DFT results

## tetragonal CuIn<sub>2</sub>AsSe<sub>2</sub>(1 0 0) (I-4m2, no. 119), 4.2 Å slab
AM05 results
remark: doubtful: it includes the strain energy of another functional's geometry
γ<sub>surf</sub>: 0.3 J/m2

## Cs2HgClBr3 (Immm), (100) surface, 8.2 Å film
DFT-PBEsol results
electron affinity (EA): 3.9 eV

## orthorhombic Sn<sub>4</sub>SeTe<sub>3</sub> (Cmmm, no. 65), Br<sub>Se</sub> center, 1/4 substitution
DFT-r2SCAN results
lattice constant a: 8.861 Å
lattice constant b: 12.64 Å
length of lattice vector c: 4.494 Å
mean distance between the dopant and its 6 nearest neighbours: 3.270 Å
lattice volume change on a per-atom basis: 1.544 %

## PdCu7 (Fm-3m)
DFT-r2SCAN results
lattice constant a: 7.258 Å

## monoclinic HfZrS<sub>2</sub>Se<sub>2</sub> (C2/m, no. 12), 2D sheet, layer count 5
r²SCAN+D3(BJ) results
theoretical smallest valence-to-conduction band gap at the same k-point: 1.042 eV

## hexagonal Ca<sub>2</sub>VIr<sub>3</sub> (P6<sub>3</sub>/mmc, no. 194), Ti<sub>V</sub> center, 1/6 substitution
vdW-DF-C09 results
electronic density of states near the Fermi level (within about 0.4 eV): 0.713 states/eV per atom

## hexagonal CaNb<sub>6</sub>Sn<sub>6</sub> (P6/mmm, no. 191)
HSEsol results
electronic density of states near the Fermi level (within about 0.4 eV): 0.347 states/eV per atom

## trigonal CaPtP (P-3m1, no. 164), neutral V<sub>Ca</sub> center, supercell of 54 atoms
DFT-r2SCAN results
electronic density of states near the Fermi level (within about 0.4 eV): 0.459 states/eV per atom